{"formula": "TaWMoP3", "sg": "Cm", "xc": "DFT (PBEsol)", "electron-phonon resistivity at 300 K [micro-ohm cm]": 16}